First-principles data

Task: estimate the DFT (r2SCAN) result for LiTbSe2 (R-3m).
Answer: cell volume per atom 23 Å³ per atom